First-principles data

vdW-DF-cx gives triclinic Sr2Ca2MgAg [P-1] (remark: doubtful: it includes the strain energy of another functional's geometry) a mixing energy relative to SrCaAg and SrCaMg in the C2/m structure of 17.75 meV per atom.